With LAK, we obtain for ordered Hf0.5Zr0.5O2 [I4_1/a] (remark: doubtful: it includes the strain energy of another functional's geometry) an energy relative to the R-3m structure of -44.06 meV/atom.
With r2SCAN+rVV10, we obtain for GeSb2Te4 [I-4m2] (remark: doubtful: it includes the strain energy of another functional's geometry) an energy relative to the R-3m structure of -20.22 meV/atom.
Calculations on CdCl2 [Fm-3m] with PBEsol+D3(BJ) (remark: doubtful: it includes the strain energy of another functional's geometry) yield an energy relative to the R-3m structure of 185.8 meV/atom.
With PET-OMat-S (machine-learned potential), we obtain for ordered Sc0.5Al0.5N [I4_1/amd] an energy relative to the R-3m structure of 40.64 meV/atom.